Task: estimate the r2SCAN+rVV10 result for P21/c ZrO2 with 6.25% of the cations replaced by Eu, charge-balanced by O vacancies at 1.56% site concentration (no applied stress, one SQS realization with cell contents Zr30Eu2O63).
Answer: effective number of nearest neighbors of Eu 6.8, mean bond length of europium atoms 2.308 Å, effective number of nearest neighbors of Zr 6.6, mean bond length of zirconium atoms 2.139 Å, effective number of nearest neighbors of O 3.4 and mean bond length of oxygen atoms 2.146 Å